Crystal & Space group & Case & Functional & Result \\
\hline
monoclinic Pd$_2$TiTaSi$_4$ & #6 & - & PBE & density of states within about 0.2 eV of the Fermi level 0.349 states/eV per atom \\
FeNiO2 & P4/mmm & - & r2SCAN & density of states within about 0.2 eV of the Fermi level 0.617 states/eV per atom; mean Fermi velocity 1.535 10⁵ m/s; spin polarisation near the Fermi level -100 %; largest spin moment on one atom 3.780 μB \\
tetragonal ZnHgOsMo & #99 & at 8 GPa & PBEsol & density of states within about 0.2 eV of the Fermi level 0.727 states/eV per atom; mean Fermi velocity 4.564 10⁵ m/s \\
hexagonal MoAs & #194 & - & PBE & density of states within about 0.2 eV of the Fermi level 0.508 states/eV per atom; mean Fermi velocity 5.238 10⁵ m/s \\
Ti2TaPd3Ge3 & Amm2 & - & PBE & density of states within about 0.2 eV of the Fermi level 0.518 states/eV per atom \\
cubic V & #229 & - & PBE+SOC & density of states within about 0.2 eV of the Fermi level 1.738 states/eV per atom; mean Fermi velocity 4.053 10⁵ m/s \\
rhombohedral AlBNAs & #160 & using the AlBNP cell parameters & PBEsol & density of states within about 0.2 eV of the Fermi level 0.040 states/eV per atom \\
CuSiO3 & Pmn21 & at 1 GPa & r2SCAN+D4 & density of states within about 0.2 eV of the Fermi level 0.294 states/eV per atom \\
HfZr2CN2 & I4mm & +2.4% biaxial strain in the (001) plane & PBE & density of states within about 0.2 eV of the Fermi level 0.287 states/eV per atom; energy relative to the unstrained cell 23.33 meV/atom; mean in-plane stress, positive in tension 11.93 GPa \\
rhombohedral TiTaC$_2$ & #166 & - & PBE & density of states within about 0.2 eV of the Fermi level 0.302 states/eV per atom; mean Fermi velocity 6.634 10⁵ m/s \\
trigonal Pt$_2$SnTe$_6$ & #164 & - & optB88-vdW & density of states within about 0.2 eV of the Fermi level 0.476 states/eV per atom \\
hexagonal RuMo & #187 & - & rev-vdW-DF2 & density of states within about 0.2 eV of the Fermi level 0.894 states/eV per atom; mean Fermi velocity 5.181 10⁵ m/s \\